First-principles data

At the r2SCAN+rVV10 level, Al2As4W [No. 8] shows a largest atomic moment of 0.15 μB, a magnetisation of 0.00 T, a size of the spin polarisation at Fermi level of 10 % and a lead of parallel spins over the best other order of 5 meV per magnetic atom.

At the r2SCAN+U level, F9InMn3 [No. 8] shows a largest atomic moment of 4.09 μB, a magnetisation of 0.00 T and a lead of parallel spins over the best other order of -17.5 meV per magnetic atom.

According to r²SCAN, CoGeNi [No. 194] has a largest atomic moment of 1.56 μB, a magnetisation of 0.00 T, a size of the spin polarisation at Fermi level of 0.00 % and a lead of parallel spins over the best other order of -69 meV per magnetic atom.

According to r²SCAN, IrMn4N8Si3 [No. 81] has a largest atomic moment of 3.73 μB, a magnetisation of 0.07 T, a size of the spin polarisation at Fermi level of 92 % and a lead of parallel spins over the best other order of -137.8 meV per magnetic atom.

According to r²SCAN, NaMn4N4 [I4/m] has a largest atomic moment of 2.77 μB, a magnetisation of 0.00 T, a size of the spin polarisation at Fermi level of 0.00 % and a lead of parallel spins over the best other order of -309 meV per magnetic atom.

According to r²SCAN, CrMn3O6 [No. 206] has a largest atomic moment of 3.28 μB, a magnetisation of 0.00 T and a lead of parallel spins over the best other order of -16 meV per magnetic atom.

According to r2SCAN+D4, C14H8N2Se [No. 4] has a largest atomic moment of 0.07 μB, a magnetisation of 0.00 T and a lead of parallel spins over the best other order of 2 meV per magnetic atom.

At the r²SCAN level, O2Sr3 [No. 14] (remark: the magnetic order is undecided) shows a largest atomic moment of 0.05 μB, a magnetisation of 0.01 T and a size of the spin polarisation at Fermi level of 13 %.

According to r2SCAN+U, CrO4Ru [No. 12] has a largest atomic moment of 2.07 μB, a magnetisation of 0.07 T and a size of the spin polarisation at Fermi level of 25 %.

At the r2SCAN+U level, YNiNbO5 [P1] shows a largest atomic moment of 1.65 μB, a magnetisation of 0.00 T and a lead of parallel spins over the best other order of -46 meV per magnetic atom.

At the r²SCAN level, AgGa3Y4 [No. 74] (remark: the magnetic order is undecided) shows a largest atomic moment of 0.11 μB, a magnetisation of 0.03 T, a size of the spin polarisation at Fermi level of 13 % and a lead of parallel spins over the best other order of 8 meV per magnetic atom.

At the r²SCAN level, Ba2MnAlN3 [C2/c] shows a largest atomic moment of 3.21 μB, a magnetisation of 0.00 T and a lead of parallel spins over the best other order of -103 meV per magnetic atom.